Calculated properties

* rhombohedral RbYS2 [R-3m]: r2SCAN+rVV10 bulk elastic modulus 49 GPa
* SrAg3In9 [C2/m]: r2SCAN meta-GGA minimum Ag–In interatomic distance 2.94 Å, nearest-neighbour spacing d(Ag–Ag) 2.95 Å, minimum Sr–In interatomic distance 3.63 Å
* AgNb2F11 [Ibam]: r2SCAN meta-GGA hydrostatic bulk modulus 27.5 GPa
* monoclinic LaAm5N6 [C2/m]: r2SCAN meta-GGA lanthanum 5d occupation number per atom 1.4, centroid of the occupied La 5d PDOS (EF = 0) -2.47 eV, lanthanum 4f occupation number per atom 0.2, centroid of the occupied La 4f PDOS (EF = 0) -2.13 eV, americium 6d occupation number per atom 1.4, centroid of the occupied Am 6d PDOS (EF = 0) -2.54 eV